formula; space group; system; functional; result
hexagonal Nb₅Si₄; P6₃/mcm; Pb at the Si position (8-fold site), 1-in-16 replacement; r2SCAN+SOC; ΔE_sub 4.08 eV
tetragonal Sc₃RuPd₂; P4/mmm; -; vdW-DF3-opt2; calculated band-gap energy 0.00 eV